Calculated properties

LAK run on Nb6IrSn in Pm-3 finished: DOS near EF (about ±0.4 eV) = 0.936 states/eV per atom
r2SCAN+SOC run on Bi₅InAu₆ in No. 155 finished: DOS near EF (about ±0.4 eV) = 0.378 states/eV per atom
optB88-vdW run on Cu₃Pd₄Pt in No. 51 finished: DOS near EF (about ±0.4 eV) = 0.903 states/eV per atom
HISS run on Rh₈LaMg₃ in No. 8 finished: DOS near EF (about ±0.4 eV) = 0.515 states/eV per atom
MS-B86bl run on B2 AlPd in No. 221 finished: DOS near EF (about ±0.4 eV) = 0.315 states/eV per atom
HSE06 run on PtPd9Sn2 in P4/mmm finished: DOS near EF (about ±0.4 eV) = 0.531 states/eV per atom
MS1 run on Sr3Pd4Bi2Sb2 in P-3m1, Sn substituting for Sb, 25% Sn finished: DOS near EF (about ±0.4 eV) = 0.423 states/eV per atom
HSEsol run on Sn₃AgPd₁₂ in No. 123, Sb-on-Sn substitution (site 1 of 2), 1 in 6 finished: DOS near EF (about ±0.4 eV) = 0.442 states/eV per atom